With MACE-MPA-0 (machine-learned potential), we obtain for CdSnZn2O4 (P2/m) a formation energy of -1.16 eV atom⁻¹.
Calculations on rhombohedral PbTiSr2O6 (R-3) with HSE (remark: doubtful: it includes the strain energy of another functional's geometry) yield a formation energy of -2.46 eV atom⁻¹.
With PET-OMat-S (machine-learned potential), we obtain for rhombohedral CrTi3B4 (R-3m) a formation energy of -0.31 eV atom⁻¹.
Calculations on rhombohedral NiRuVSi3 (R3m) with GGA-PBEsol yield a formation energy of -0.38 eV atom⁻¹.
Calculations on LiRuSi2O6 (R3) with GGA-PBEsol yield a formation energy of -2.00 eV atom⁻¹.
Calculations on tetragonal AlCdMg6 (P4/mmm) with LAK yield a formation energy of 0.00 eV atom⁻¹.
With r²SCAN, we obtain for Y4Au3Sb (I4/mmm) a formation energy of -0.94 eV atom⁻¹.
With r²SCAN, we obtain for orthorhombic CdCu2GeS4 (Aem2) a formation energy of -0.50 eV atom⁻¹.